First-principles data

When CaLa2Au in R-3m is calculated with PET-OMat-S (machine-learned potential), the lowest zone-centre optic mode frequency (negative when imaginary) is 50.18 cm^-1.
We ran rVV10 on TiSnPtTe6 in P3m1 and found that its lowest zone-centre optic mode frequency (negative when imaginary) is 19.95 cm^-1.
We ran r2SCAN on InCuSiS4 in I-4 ((001)-plane biaxial strain: -0.5%) and found that its lowest zone-centre optic mode frequency (negative when imaginary) is 84.77 cm^-1, its orientationally averaged electronic relative permittivity εr,∞ is 6.218 and its direction-averaged n(0) is 2.494.
We ran HSE06 on GaMgP in P4/nmm and found that its lowest zone-centre optic mode frequency (negative when imaginary) is 66.48 cm^-1.